| Formula | Symmetry | Case | Method | Result |
|---|---|---|---|---|
| AuCrTe2 | P-3m1 | -2% biaxial strain in the (11-20) plane | PBE | strain along the (112̄0) plane normal 2.652 % |
| trigonal ordered W₀.₅Mo₀.₅S₁.₅Te₀.₅ | P3m1, No. 156 | under biaxial strain of -1.5% in the (0001) plane | HSE06 | calculated energy band gap 0.9 eV |